Relaxed structures from a DFT study of the reaction Ti-O + HBr → Ti-Br + H-O of one molecule with one Ti-O bond in amorphous TiO2

They can include metastable forms, forms that only their symmetry keeps from distorting, and reference structures, such as a clean host or a free molecule. Many lattices were held, and may come from another functional. Learned potentials proposed many of the starting structures, and made any amorphous part.

A cell of the film after the reaction (1 Br, 1 H, 72 O and 36 Ti atoms), relaxed in r2SCAN+rVV10:
110
Lattice="10.7919 -0.0655 -0.2693 -0.0672 10.9667 -0.2822 -0.2748 -0.2858 10.7165" pbc="T T T"
O 9.654 9.457 -0.261
O 10.629 1.441 -0.246
O 10.566 4.053 -0.083
Ti 3.184 10.065 -0.055
O 7.017 10.317 -0.112
O 8.314 5.407 -0.001
O 1.168 6.505 -0.012
O 1.536 10.656 0.015
Ti 7.237 3.378 0.089
Ti 6.551 6.631 0.171
O 2.687 2.608 0.331
Ti 4.176 3.633 0.382
O 5.955 4.852 0.373
Ti 10.641 10.764 0.472
O 4.26 0.577 0.698
Ti 0.955 2.858 0.776
O 6.796 1.649 0.866
O 5.467 7.828 0.98
O 3.21 6.592 1.281
O 10.279 6.224 1.444
O 9.216 0.669 1.715
O 8.16 3.517 1.718
O 3.26 9.351 1.654
O 7.64 6.932 1.82
O 1.751 4.412 1.948
Ti 7.421 0.02 1.973
Ti 8.755 5.351 1.992
Ti 1.511 6.31 1.976
O 4.62 3.631 2.194
O 0.441 10.169 2.441
O 5.826 10.224 2.436
O 0.488 2.327 2.512
Ti 4.957 8.697 2.494
Ti 9.21 2.239 2.889
O 8.301 9.586 2.877
O 1.494 7.812 3.05
O 9.952 4.094 3.064
O 7.458 1.396 3.258
Ti 2.191 9.615 3.268
Ti 1.165 3.865 3.636
Ti 7.861 7.742 3.597
Ti 10.012 9.931 3.652
O 8.404 5.869 3.84
O 5.943 7.671 3.83
O 9.873 8.038 3.85
Ti 4.552 3.925 3.914
O 2.895 0.331 4.047
O 1.037 5.692 3.951
O 3.94 5.708 4.048
O 3.724 8.707 4.041
O 10.129 0.936 4.142
O 2.78 3.193 4.426
O 5.052 2.052 4.57
O 8.644 2.795 4.738
O 6.141 4.389 4.812
O 1.054 9.492 4.814
Ti 9.5 4.695 4.915
Ti 0.715 7.405 4.861
Ti 6.887 1.685 5.038
Ti 4.231 7.138 5.044
Ti 3.336 1.505 5.251
O 0.255 3.573 5.446
O 7.867 8.248 5.436
O 9.704 10.199 5.632
Ti 10.299 1.899 5.72
O 10.313 6.235 5.683
O 2.442 7.214 5.682
O 7.063 0.067 5.75
O 1.45 1.135 6.27
O 8.475 4.725 6.418
Ti 8.035 9.735 6.429
Ti 6.583 4.65 6.555
O 4.876 5.882 6.621
O 4.224 0.778 6.726
O 6.584 2.648 6.661
Ti 0.739 10.21 6.821
O 4.362 8.238 6.908
O 9.076 1.737 6.991
H 1.594 1.654 7.114
Ti 9.069 6.728 7.091
O 0.618 8.279 7.082
O 3.695 3.245 7.245
O 7.155 6.432 7.239
O 2.576 9.862 7.333
Ti 2.347 7.934 7.525
Ti 4.576 10.143 7.476
O 6.412 9.186 7.674
O 8.865 8.445 7.759
Ti 5.231 2.313 7.874
Ti 3.924 4.908 8.034
Ti 5.773 7.373 7.979
O 2.489 6.113 8.088
O 5.752 4.181 8.273
O 0.113 0.103 8.406
Br 0.697 3.107 8.408
O 5.784 0.613 8.496
O 9.744 5.997 8.52
O 8.346 -0.184 8.614
Ti 9.369 1.313 8.756
O 4.344 9.827 9.239
O 4.8 6.478 9.28
Ti 7.933 9.174 9.346
O 8.03 2.475 9.505
O 2.514 8.158 9.544
O 7.058 7.512 9.579
O 5.031 2.38 9.934
O 3.255 4.568 9.877
Ti 2.66 6.415 10.195
Ti 9.883 5.424 10.255
Ti 5.441 0.41 10.377

A cell of the film after the reaction (1 Br, 1 H, 72 O and 36 Ti atoms), relaxed in r2SCAN+rVV10:
110
Lattice="10.7919 -0.0655 -0.2693 -0.0672 10.9667 -0.2822 -0.2748 -0.2858 10.7165" pbc="T T T"
O 10.566 1.454 -0.244
O 9.611 9.495 -0.237
O 10.513 4.064 -0.084
Ti 3.143 10.079 -0.054
O 6.977 10.337 -0.11
O 1.483 10.689 -0.062
O 8.265 5.423 0.012
O 1.125 6.524 0.004
Ti 7.177 3.417 0.123
Ti 6.52 6.646 0.18
O 2.621 2.602 0.338
Ti 4.107 3.628 0.404
O 5.905 4.857 0.399
Ti 10.577 10.798 0.517
O 4.218 0.584 0.724
Ti 0.897 2.879 0.8
O 6.77 1.674 0.859
O 5.414 7.827 0.97
O 3.166 6.607 1.304
O 10.232 6.234 1.46
O 3.218 9.358 1.644
O 9.173 0.682 1.745
O 8.096 3.55 1.738
O 7.596 6.956 1.835
O 1.701 4.42 1.949
Ti 7.385 0.016 1.991
Ti 8.7 5.377 2.014
Ti 1.462 6.33 1.997
O 4.564 3.591 2.211
O 5.8 10.19 2.445
O 0.437 2.334 2.525
Ti 4.927 8.669 2.506
O 0.419 10.21 2.457
O 8.284 9.612 2.894
Ti 9.139 2.255 2.961
O 9.903 4.109 3.079
O 1.434 7.83 3.056
O 7.374 1.387 3.258
Ti 2.194 9.614 3.266
Ti 1.115 3.873 3.637
Ti 7.844 7.757 3.647
Ti 9.979 9.979 3.668
O 5.889 7.641 3.845
Ti 4.491 3.856 3.942
O 8.35 5.887 3.87
O 9.84 8.066 3.88
O 1.006 5.702 3.959
O 3.682 8.676 4.03
O 2.917 0.302 4.085
O 3.884 5.667 4.06
O 10.04 0.978 4.187
O 2.702 3.16 4.441
O 4.981 2.062 4.638
O 8.473 2.881 4.697
O 6.067 4.392 4.847
O 1.035 9.498 4.814
Ti 9.411 4.653 4.937
Ti 0.669 7.394 4.893
Ti 6.816 1.726 5.042
Ti 4.222 7.086 5.031
Ti 3.163 1.48 5.355
O 0.207 3.57 5.443
O 7.808 8.318 5.434
O 10.254 6.22 5.692
O 2.427 7.203 5.678
O 9.719 10.202 5.681
O 7.051 0.104 5.779
Ti 10.512 1.857 5.818
O 1.393 1.01 6.181
Ti 8.031 9.808 6.448
O 8.422 4.724 6.466
Ti 6.532 4.654 6.576
O 4.821 5.896 6.641
O 6.56 2.654 6.705
Ti 0.829 10.199 6.703
O 4.191 0.783 6.769
O 4.317 8.26 6.933
O 9.147 1.697 6.971
O 0.619 8.273 7.005
Ti 9.025 6.727 7.104
O 3.656 3.26 7.249
O 7.104 6.46 7.22
O 2.531 9.879 7.336
Ti 2.338 7.895 7.511
Ti 4.588 10.163 7.493
O 6.38 9.207 7.697
O 8.83 8.448 7.767
Ti 5.189 2.318 7.889
Ti 5.732 7.386 7.991
Ti 3.878 4.903 8.055
O 2.427 6.113 8.104
O 5.697 4.194 8.296
Br 0.663 3.065 8.409
O 0.156 0.021 8.507
O 5.779 0.631 8.523
O 9.705 6.01 8.537
O 8.334 -0.158 8.614
Ti 9.275 1.419 8.772
O 4.289 9.864 9.244
H 0.721 -0.04 9.311
O 4.76 6.486 9.287
Ti 7.899 9.199 9.341
O 7.961 2.527 9.477
O 2.484 8.169 9.544
O 7.021 7.528 9.586
O 4.961 2.389 9.947
O 3.204 4.581 9.901
Ti 2.621 6.43 10.219
Ti 9.841 5.441 10.272
Ti 5.4 0.434 10.398

A cell of the film after the reaction (1 Br, 1 H, 72 O and 36 Ti atoms), relaxed in r2SCAN+rVV10:
110
Lattice="10.6624 0.0997 0.0212 0.0999 10.5433 0.1123 0.0217 0.1179 11.0755" pbc="T T T"
O 6.456 1.888 0.044
O 2.073 4.656 0.092
O 4.425 5.956 0.093
Ti 6.96 3.599 0.164
O 7.35 5.638 0.271
O 0.15 9.044 0.32
O 3.09 9.11 0.448
Ti 8.977 6.474 0.61
Ti 5.005 8.704 0.783
Ti 9.818 2.918 0.913
O 9.656 1.165 1.04
O 10.182 5.158 1.017
Ti 9.232 9.925 1.246
Ti 1.528 8.644 1.531
O 5.646 3.855 1.581
Ti 1.275 5.053 1.665
O 8.97 7.938 1.735
O 8.169 3.451 1.829
O 1.391 6.908 1.847
Ti 4.786 5.589 1.859
O 5.969 9.66 1.893
O 0.729 3.086 1.969
O 4.381 7.503 2.242
O 3.239 5.01 2.522
O 0.209 9.291 2.782
O 2.621 9.425 2.933
O 8.387 10.009 2.998
Ti 6.812 3.365 3.07
O 6.247 5.707 3.154
O 4.74 1.074 3.29
O 7.223 1.661 3.506
O 9.18 6.157 3.475
Ti 6.243 10.511 3.482
O 2.123 1.285 3.602
O 1.195 4.798 3.622
Ti 9.408 8.222 3.647
O 10.307 1.36 3.764
Ti 0.805 2.68 3.811
Ti 3.675 8.211 3.908
O 4.42 3.569 4.222
Ti 1.223 10.207 4.263
O 7.755 7.893 4.435
O 5.174 9.011 4.371
Ti 8.769 0.593 4.522
Ti 3.696 1.872 4.537
O 7.719 4.111 4.465
Ti 3.011 4.779 4.494
Ti 7.383 6.014 4.499
Ti 10.41 5.628 4.759
O 3.698 6.485 4.812
O 10.152 3.644 4.887
O 10.732 7.444 4.879
O 9.933 9.724 5.051
O 2.145 8.769 5.158
O 7.063 10.305 5.234
O 2.188 3.15 5.274
O 1.304 0.571 5.864
O 6.162 6.61 5.907
Ti 6.648 8.593 5.916
O 4.293 0.995 6.001
O 1.354 5.511 5.99
O 8.912 5.578 6.01
O 8.732 1.449 6.191
Ti 8.814 3.74 6.218
Br 6.36 3.083 6.446
Ti 1.267 7.633 6.484
Ti 4.408 6.381 6.822
O 3.845 4.621 6.865
O 8.154 8.781 6.987
O 5.2 8.853 7.014
Ti 1.606 4.008 7.143
O 2.87 7.224 7.193
O 10.539 3.515 7.325
Ti 1.432 0.482 7.617
O 1.125 9.145 7.647
Ti 5.012 10.634 7.555
Ti 8.601 0.207 7.704
O 10.533 7.172 7.729
O 10.355 1.111 8.128
O 8.491 4.018 8.123
O 2.141 2.363 8.193
Ti 8.905 7.642 8.302
O 6.809 10.495 8.269
Ti 4.959 3.482 8.438
O 3.4 10.435 8.35
H 7.623 4.188 8.571
O 7.372 6.654 8.595
O 5.059 1.769 8.727
O 1.761 4.925 8.68
O 4.638 6.338 8.715
O 9.471 9.382 8.917
O 8.207 1.493 9.045
Ti 9.662 2.723 8.964
O 6.299 4.287 9.509
Ti 0.572 8.647 9.494
O 3.785 4.01 9.672
O 1.458 10.299 9.745
Ti 2.975 5.929 9.809
Ti 6.176 6.391 9.887
O 1.896 7.383 9.917
Ti 6.67 0.598 10.019
Ti 2.163 3.099 9.978
O 9.595 7.262 10.147
O 0.321 2.841 10.275
Ti 3.221 10.628 10.265
O 8.705 3.466 10.524
O 5.097 10.253 10.465
O 6.187 7.967 10.78
O 2.857 1.712 10.881
O 7.952 10.138 11.102

A cell of the film after the gas was taken out (72 O and 36 Ti atoms), relaxed in r2SCAN+rVV10:
108
Lattice="10.6624 0.0997 0.0212 0.0999 10.5433 0.1123 0.0217 0.1179 11.0755" pbc="T T T"
O 4.44 5.894 0.143
Ti 6.949 3.642 0.235
O 0.211 9.054 0.33
O 7.377 5.74 0.413
O 3.079 9.14 0.45
Ti 9.038 6.499 0.64
Ti 9.879 2.957 0.844
Ti 4.977 8.804 0.849
O 9.636 1.212 1.027
O 10.248 5.167 0.991
Ti 9.313 9.948 1.297
Ti 1.337 5.042 1.64
Ti 1.554 8.648 1.562
O 5.636 3.81 1.651
O 1.441 6.899 1.826
O 9.074 7.929 1.793
O 0.736 3.079 1.94
O 8.201 3.525 1.897
Ti 4.826 5.62 1.908
O 5.948 9.819 1.904
O 4.442 7.529 2.268
O 3.25 5.036 2.532
O 0.247 9.315 2.804
O 2.664 9.456 2.952
O 8.437 10.012 3.012
Ti 6.817 3.43 3.101
O 6.314 5.593 3.206
O 4.697 1.194 3.294
Ti 6.08 0.094 3.398
O 7.234 1.688 3.468
O 9.114 6.055 3.502
O 2.125 1.349 3.619
O 1.158 4.793 3.591
Ti 9.416 8.234 3.69
O 10.325 1.365 3.768
Ti 0.787 2.718 3.819
Ti 3.693 8.234 3.947
O 4.369 3.638 4.328
Ti 1.261 10.251 4.269
O 7.765 7.901 4.433
O 5.168 9.082 4.392
Ti 8.772 0.601 4.492
Ti 2.946 4.859 4.491
Ti 3.68 1.955 4.612
Ti 7.422 5.998 4.607
Ti 10.32 5.585 4.807
O 3.739 6.501 4.828
O 10.139 3.618 4.949
O 7.308 3.98 4.866
O 10.7 7.419 4.886
O 9.951 9.767 5.092
O 2.153 8.737 5.155
O 7.084 10.351 5.226
O 2.16 3.195 5.347
O 1.396 0.547 5.854
O 1.395 5.499 5.949
O 6.225 6.733 5.918
Ti 6.657 8.668 5.909
O 4.468 1.059 5.963
O 8.839 5.559 5.99
O 8.569 1.542 6.139
Ti 8.583 3.567 6.226
Ti 1.303 7.609 6.479
O 4.594 4.726 6.911
Ti 4.579 6.558 6.92
O 8.19 8.808 6.984
O 5.215 8.868 7.03
Ti 1.349 3.973 7.128
O 2.879 7.113 7.202
Ti 4.97 0.21 7.469
O 10.26 3.754 7.501
Ti 1.365 0.495 7.627
O 10.539 7.152 7.717
O 1.179 9.11 7.652
O 7.853 3.522 7.843
Ti 8.707 10.699 7.821
O 10.287 1.165 7.968
O 1.964 2.387 8.083
O 5.344 1.94 8.342
Ti 8.922 7.649 8.301
O 3.431 10.614 8.338
Ti 5.262 3.692 8.368
O 6.849 10.43 8.354
O 1.792 4.912 8.591
O 7.384 6.709 8.661
O 4.669 6.521 8.827
Ti 9.398 2.806 8.944
O 9.518 9.389 8.906
O 8.299 1.341 9.201
O 3.826 3.95 9.417
Ti 0.607 8.605 9.495
O 1.439 10.309 9.701
O 6.254 4.474 9.756
Ti 3.038 5.907 9.765
Ti 2.13 3.145 9.866
O 1.938 7.348 9.895
Ti 6.217 6.457 9.995
Ti 6.749 0.528 10.105
O 0.272 2.844 10.195
O 9.638 7.296 10.155
Ti 3.2 10.654 10.243
O 5.08 10.358 10.45
O 8.688 3.62 10.486
O 2.852 1.762 10.768
O 6.144 8.041 10.891
O 6.56 2.034 11.085
O 2.156 4.73 11.109
O 7.998 10.054 11.186

A cell of the film after the reaction (1 Br, 1 H, 72 O and 36 Ti atoms), relaxed in r2SCAN+rVV10:
110
Lattice="10.7919 -0.0655 -0.2693 -0.0672 10.9667 -0.2822 -0.2748 -0.2858 10.7165" pbc="T T T"
O 9.525 9.684 -0.316
O 6.957 10.476 -0.068
O 0.103 1.506 0.046
Ti 3.145 9.926 -0.046
O 1.454 10.38 -0.006
O 8.518 5.884 0.132
O 1.246 6.729 0.084
Ti 7.074 3.229 0.221
O 2.769 2.824 0.33
O 6.043 4.927 0.318
Ti 6.598 6.735 0.251
H 8.675 1.431 0.364
Ti 4.101 4.083 0.469
Ti 10.679 10.776 0.512
O 4.01 0.558 0.706
Ti 1.058 2.97 0.814
O 3.405 5.936 0.979
O 6.492 1.673 1.141
O 5.422 7.793 1.119
O 10.474 6.041 1.51
O 9.156 0.755 1.683
O 8.109 3.654 1.688
O 3.265 9.231 1.667
O 7.608 7.013 1.94
O 1.759 4.405 2.041
Ti 8.804 5.429 2
Ti 1.596 6.285 1.956
Ti 7.343 0.06 2.05
O 4.708 3.673 2.2
O 0.479 2.373 2.525
O 0.423 10.159 2.455
O 5.769 10.301 2.515
Ti 4.969 8.734 2.602
Ti 9.221 2.223 3.005
O 1.586 7.752 3.038
O 8.278 9.649 2.964
O 9.904 4.044 3.153
O 7.473 1.458 3.334
Ti 2.214 9.639 3.306
Ti 1.132 3.855 3.692
Ti 7.903 7.761 3.668
Ti 10.026 9.949 3.682
O 8.46 5.901 3.849
O 9.891 8.054 3.816
Ti 4.555 3.86 3.93
O 0.995 5.672 4.031
O 3.94 5.704 4.003
O 5.937 7.72 3.954
O 2.854 0.345 4.085
O 10.137 0.953 4.08
O 3.724 8.757 4.093
O 2.756 3.172 4.389
O 4.986 2.037 4.598
O 1.044 9.496 4.8
O 8.692 2.744 4.945
O 6.117 4.336 4.89
Ti 0.715 7.387 4.882
Ti 9.516 4.72 4.962
Ti 4.256 7.101 5.029
Ti 6.784 1.717 5.077
Ti 3.126 1.523 5.395
O 7.976 8.138 5.54
O 0.33 3.587 5.559
Ti 10.438 1.902 5.733
O 10.309 6.269 5.729
O 2.444 7.219 5.656
O 9.683 10.32 5.659
O 7.048 0.086 5.766
O 1.357 1.088 6.225
O 8.373 4.913 6.322
Ti 8.022 9.766 6.423
O 4.789 5.91 6.569
O 4.211 0.748 6.737
O 6.454 2.593 6.741
Ti 6.493 4.669 6.652
Ti 0.777 10.303 6.816
O 3.413 3.08 6.996
O 4.296 8.263 6.954
O 0.596 8.357 6.977
Ti 8.977 6.812 7.074
O 9.875 2.128 7.417
O 7.05 6.428 7.411
O 2.549 9.922 7.366
Ti 2.301 7.97 7.472
Ti 4.551 10.15 7.538
Ti 3.602 4.75 7.696
O 6.352 9.228 7.665
O 8.791 8.504 7.821
Ti 5.044 2.256 7.871
O 2.303 6.132 8.004
O 5.3 4.169 8.144
Ti 5.652 7.403 8.061
O 8.291 -0.108 8.381
O 9.842 6.19 8.501
O 0.118 -0.027 8.553
O 5.674 0.65 8.601
Br 7.951 3.8 8.807
Ti 9.552 1.121 8.858
Ti 7.789 9.305 9.309
O 4.34 9.805 9.314
O 4.705 6.581 9.381
O 2.512 8.121 9.439
O 3.14 4.477 9.502
O 6.934 7.678 9.646
O 4.977 2.451 10.017
Ti 2.728 6.326 9.963
Ti 10.015 5.529 10.197
O 8.151 1.658 10.264
Ti 5.234 0.498 10.493
O -0.139 3.906 10.529
